{"compound": "K₅TeO₆", "space_group": "C2/m", "method": "r2SCAN meta-GGA", "sizes of spin moments (with spin-orbit coupling, O) [μB]": 0.15, "net spin moment (with spin-orbit coupling) [μB per formula unit]": 1.00}
{"compound": "Gd3Au7Sn3", "space_group": "P63/m", "method": "r2SCAN meta-GGA", "sizes of spin moments (with spin-orbit coupling, Gd) [μB]": 7.04}
{"compound": "CaCeI4", "space_group": "P2/m", "method": "r²SCAN+rVV10", "sizes of spin moments (with spin-orbit coupling, Ce) [μB]": 1.55}
{"compound": "Y₂MgSn₂", "space_group": "Immm", "method": "r2SCAN meta-GGA", "sizes of spin moments (with spin-orbit coupling, Y) [μB]": 0.23, "net spin moment (with spin-orbit coupling) [μB per formula unit]": 1.19}
{"compound": "TiNbPt₆", "space_group": "P4/mmm", "method": "r2SCAN meta-GGA", "sizes of spin moments (with spin-orbit coupling, Ti) [μB]": 0.35, "sizes of spin moments (with spin-orbit coupling, Nb) [μB]": 0.28}
{"compound": "KMnSnCl5", "space_group": "C2/c", "method": "r²SCAN+U+rVV10", "sizes of spin moments (with spin-orbit coupling, Mn) [μB]": 4.33}
{"compound": "Na₂GdIO₆", "space_group": "P2₁/c", "method": "r2SCAN meta-GGA", "sizes of spin moments (with spin-orbit coupling, Gd) [μB]": 6.81}
{"compound": "ThCrB4", "space_group": "Pbam", "method": "r2SCAN meta-GGA", "sizes of spin moments (with spin-orbit coupling, Cr) [μB]": 1.48}